rev-vdW-DF2 run on the reaction Al(N(CH3)2)Cl* → Al(N(CH3)2)* + Cl* on Al/Co-terminated CoAl(110) finished: breaking Al-Cl bond distance at the TS = 2.63 Å, imaginary frequency of the transition state (magnitude, rigid slab) = 81 1/cm, Bader charge on the adsorbate in the transition state (net) = 0.28 e, ΔZPE‡ (forward) = -0.02 eV
rev-vdW-DF2 run on *AlHCl2 → *AlHCl + *Cl on theta-CuAl2(001) (Al-terminated) finished: breaking Al-Cl bond distance at the TS = 2.98 Å, imaginary frequency of the transition state (magnitude, rigid slab) = 29 1/cm, Bader charge on the adsorbate in the transition state (net) = -1.23 e, ΔZPE‡ (forward) = -0.02 eV
rev-vdW-DF2 run on loss of one Cl atom from adsorbed AlHCl to the Al/Ir-terminated IrAl(110) surface, leaving AlH* and Cl* finished: breaking Al-Cl bond distance at the TS = 2.66 Å, imaginary frequency of the transition state (magnitude, rigid slab) = 94 1/cm, Bader charge on the adsorbate in the transition state (net) = 0.56 e, ΔZPE‡ (forward) = -0.02 eV